Task: estimate the r²SCAN+rVV10 result for Tl2S5 in P212121.
Answer: hole mass parallel to the c-axis 1.9 mₑ, hole effective mass along b 2.1 mₑ and hole effective mass along [100] 6.2 mₑ

Q: What does r2SCAN meta-GGA give for tau-Nb2Co21B6?
A: The plasma energy is 2.92 eV, the square root of the mean-square Fermi velocity is 2.15 ×10⁵ m/s, the bulk resistivity × electron mean free path is 15.7 ×10⁻¹⁶ Ω m² and the spin polarisation of the current is 51 %.

Q: What does r²SCAN+U give for the magnesium manganese oxide Mg4MnO5 in C2/m, no. 12?
A: The conduction-band density-of-states effective mass is 0.36 mₑ, the Nc at 300 K is 5.5e+18 cm⁻³, the splitting between the lowest CB and the next like-spin CB is 1.17 eV, the effective mass (holes) is 3.8 mₑ, the m*_DOS,h is 5.1 mₑ and the valence band effective density of states Nv at 300 K is 2.9e+20 cm⁻³.

Q: What does r2SCAN meta-GGA give for MgAuZnGa intermetallic in R3m, no. 160?
A: The electronic density of states N(EF) with SO coupling is 0.26 per eV per atom.

Q: What does r2SCAN meta-GGA give for ZnGa in Cmcm (remark: metallic, and in good metals electrons carry most of the heat)?
A: The bulk-to-shear modulus ratio is 2.84, the longitudinal sound velocity is 3.93 km s⁻¹, the vt is 1.92 km s⁻¹, the Debye velocity is 2.16 km s⁻¹, the Debye temperature is 255 K and the minimum lattice thermal conductivity is 0.68 W/(m K).

Task: estimate the r2SCAN meta-GGA result for La6NiIr2Pt intermetallic in R3, no. 146.
Answer: partial DOS of La 5d states at EF per eV and La atom 0.74, partial DOS of La 4f states at EF per eV and La atom 0.078, partial DOS of Ni 3d states at EF per eV and Ni atom 0.24, partial DOS of Ir 5d states at EF per eV and Ir atom 0.16 and partial DOS of Pt 5d states at EF per eV and Pt atom 0.10

Q: What does r2SCAN meta-GGA give for Cs2Ru(NO)(C2O4)Cl3 in P-1?
A: The ∂Eg/∂p is -48.0 meV/GPa, the computed band gap volume deformation potential is 0.66 eV, the computed hydrostatic deformation potential of the lowest direct gap (dE/d ln V) is 0.71 eV and the bulk modulus −V(∂P/∂V) is 13.8 GPa.

Task: estimate the r²SCAN+rVV10 result for C5H9NO5Rh in P-1, no. 2.
Answer: energy above the hull (EAH) 201 meV per atom, cohesive energy (E_coh) 4.58 eV per atom and density 2.25 g cm⁻³